Computed values

Calculations on Ga at the Zn position (Ga_Zn) in Nb4ZnC2P in P-6m2 (sublattice concentration 1/4) with r²SCAN yield an a of 3.236 Å, a cell parameter along the c axis of 12.45 Å, a mean dopant–neighbour distance over the 6 closest atoms of 2.838 Å and an atomic volume change ΔΩ/Ω0 of -0.099 %. Calculations on Li substituting for Ag in Ti2Ag in I4/mmm (1 in 9) with r²SCAN yield an a of 2.914 Å, a cell parameter along the c axis of 12.03 Å, a mean dopant–neighbour distance over the 12 closest atoms of 2.913 Å and an atomic volume change ΔΩ/Ω0 of -0.257 %. Calculations on W at the Sc position (W_Sc) in MgSc2Al9 in P4/mmm (sublattice concentration 1/8) with r²SCAN yield an a of 4.065 Å, a cell parameter along the c axis of 12.28 Å, a mean dopant–neighbour distance over the 12 closest atoms of 2.824 Å and an atomic volume change ΔΩ/Ω0 of -1.269 %. With r²SCAN, we obtain for Ca at the Ti position (Ca_Ti) (site 2 of 2) in gamma-trititanium pentoxide in C2/c (sublattice concentration 1/12) an a of 10.25 Å, a cell length b of 5.076 Å, a cell parameter along the c axis of 7.154 Å, a mean dopant–neighbour distance over the 6 closest atoms of 2.263 Å and an atomic volume change ΔΩ/Ω0 of 2.446 %. With HSE06, we obtain for Cd substituting for Tl in Tl2AlF5 in Cmcm (1 in 8) an a of 9.267 Å, a cell length b of 9.236 Å, a cell parameter along the c axis of 7.358 Å, a mean dopant–neighbour distance over the 10 closest atoms of 3.029 Å and an atomic volume change ΔΩ/Ω0 of 3.298 %. Calculations on Cl substituting for F (site 1 of 2) in AgTaF6 in P42/mcm (1 in 24) with r²SCAN yield an a of 5.075 Å, a cell parameter along the c axis of 9.259 Å, an average distance from the dopant site to its nearest neighbor of 2.378 Å and an atomic volume change ΔΩ/Ω0 of 1.984 %. Calculations on Ag substituting for Cu in Cu2MnGeSe4 in I-42m (1 in 8) with PBEsol yield an a of 5.633 Å, a cell parameter along the c axis of 11.06 Å, a mean dopant–neighbour distance over the 4 closest atoms of 2.554 Å and an atomic volume change ΔΩ/Ω0 of 1.590 %. In the lab, TiCr2 (P63/mmc) shows a = 4.932, c = 7.961 Å (γ2, hexagonal high-temperature form, X-ray diffraction). With r²SCAN, we obtain for C14 TiCr2 an a of 4.858 Å and a cell parameter along the c axis of 7.775 Å. With HSE06, we obtain for a sheet of HfSn2S2Se4 an a of 3.751 Å, a cell length b of 19.59 Å and a distance between the outermost atomic planes of 3.193 Å. With r²SCAN, we obtain for RbK3Na2Bi2 in P3m1 an a of 5.741 Å and a cell parameter along the c axis of 11.37 Å. Calculations on Ta4CrMo5C4N6 in P3m1 (dopants on mutually distant sites) with r²SCAN yield an a of 5.811 Å, a cell parameter along the c axis of 14.13 Å and a shortest Cr–Cr distance of 5.659 Å. With HSE06, we obtain for Rb4SSe in R-3m an a of 5.604 Å, a cell parameter along the c axis of 27.45 Å, a mass per unit volume of 3.023 g/cc, a mean nearest-neighbour distance of 3.395 Å and a shortest nearest-neighbor distance of 3.364 Å.